Simulation summary

[HSE] orthorhombic BaPtZn3 (space group Cmc2_1), (010) face, 18.0 Å thick film: calculated bandgap energy = 0.00 eV
[r²SCAN] Ba2Mg4GaSn3 (space group C222), Cd substituting for Mg (site 2 of 3), 1 in 12: a-axis lattice constant = 6.809 Å, b = 6.869 Å, lattice constant c = 12.18 Å, average distance from the dopant site to its 4 nearest neighbors = 2.958 Å, relative change in volume per atom = -0.140 %
[r²SCAN] trigonal LaGa2Ge2 (space group P-3m1): electronic density of states near the Fermi level (within about 0.2 eV) = 0.353 states/eV per atom
[GGA-PBEsol] Ti4Co7Ge6 (space group Im-3m), neutral Ti-on-Co antisite (4-fold site), 34-atom cell, from the pure elements: defect formation energy = 1.41 eV